At the r2SCAN molecular dynamics level, the recoil ejection of Br from the surface of Si(111) with singly terminated top-layer atoms (5.2 per nm² carrying Br instead of H, any others keeping H) (1.15 nm² slab at 0 K, outermost Br launched along the outward normal, 1 bond to substrate Si) (remark: this method missed its lab check on differences between elements' cohesive energies; from the kinematics of one elastic head-on hit from behind, so not a sputtering threshold) shows a lowest helium ion kinetic energy that can impart the threshold recoil of 25.6 eV, a lowest neon ion kinetic energy that can impart the threshold recoil of 7.22 eV, a lowest argon ion kinetic energy that can impart the threshold recoil of 5.23 eV, a lowest krypton ion kinetic energy that can impart the threshold recoil of 4.65 eV, a lowest xenon ion kinetic energy that can impart the threshold recoil of 4.94 eV and an electron beam energy at the knock-on threshold of 148 keV.